Simulation summary

* YScCuAg in P4mm: r2SCAN real permittivity ε′ at 633 nm -3.2, imaginary part of the dielectric constant at a wavelength of 633 nm 8.7
* Ta2IrGa3 in P63/mmc: r2SCAN number of 4p electrons per gallium atom in filled states 2.3, E_F-referenced center of mass of the occupied Ga 4p partial DOS -4.67 eV
* Rh5Ir4Pt in P4/mmm: r2SCAN average volume of rhodium atoms by Bader partitioning 13.1 Å3, average volume of iridium atoms by Bader partitioning 14.9 Å3, average volume of platinum atoms by Bader partitioning 15.8 Å3
* fluorosulfonyl azide (N3SO2F) in No. 9: r2SCAN+rVV10 average volume of nitrogen atoms by Bader partitioning 13.7 Å3, average volume of sulfur atoms by Bader partitioning 4.1 Å3, average volume of oxygen atoms by Bader partitioning 17.0 Å3, average volume of fluorine atoms by Bader partitioning 15.6 Å3